The (001) surface of BaPt4As6 in C2/c (ending in half a plane of BaPt2 over As) was studied in r2SCAN, where its tensile surface stress τ averaged over in-plane directions equals 0.7 N/m.
The (10-11) surface of hcp Cd in P63/mmc (ending in Cd over Cd) was studied in r2SCAN, where its tensile surface stress τ averaged over in-plane directions equals 1.6 N/m.
Within r2SCAN, a (011)-oriented surface of monoclinic NbLi3O4 in P2/c, No. 13 (terminated by Li2O over O) is found to have a tensile surface stress τ averaged over in-plane directions of 0.0 N/m.
The (101) surface of Fe5B3 in I4/mcm (ending in half a plane of B over Fe, B and Fe) was studied in r2SCAN, where its tensile surface stress τ averaged over in-plane directions equals 2.7 N/m.
Within r2SCAN, a (01-12)-oriented surface of rhombohedral CuNi in R-3m, No. 166 (terminated by CuNi over CuNi) is found to have a tensile surface stress τ averaged over in-plane directions of 1.6 N/m.
A (010)-oriented surface of monoclinic GeBr2F10 in P2_1/c, No. 14 (terminated by F over F and Br) was studied in r2SCAN+rVV10, where its tensile surface stress τ averaged over in-plane directions equals 0.3 N/m.
The (0001) surface of YbMg2Sb2 in P-3m1 (ending in Mg over Sb) was studied in r2SCAN+rVV10, where its tensile surface stress τ averaged over in-plane directions equals 0.2 N/m.
A (001)-oriented surface of orthorhombic RhMgLa in Pnma, No. 62 (terminated by RhMgLa over Mg) was studied in r2SCAN, where its tensile surface stress τ averaged over in-plane directions equals 0.2 N/m.
A (210)-oriented surface of orthorhombic AgBF4 in Pnma, No. 62 (terminated by F over F, F and AgBF) was studied in r2SCAN, where its tensile surface stress τ averaged over in-plane directions equals 0.6 N/m.
A (01-12)-oriented surface of Fe7W6 mu phase (terminated by W2Fe2 over Fe) was studied in r2SCAN, where its tensile surface stress τ averaged over in-plane directions equals 1.8 N/m.
A (110)-oriented surface of rock-salt InSe (terminated by a half layer of InSe over InSe) was studied in r2SCAN, where its tensile surface stress τ averaged over in-plane directions equals 2.1 N/m.
A (010)-oriented surface of monoclinic LaP5 in P2_1/m, No. 11 (terminated by 2 P over P) was studied in r2SCAN, where its tensile surface stress τ averaged over in-plane directions equals 0.3 N/m.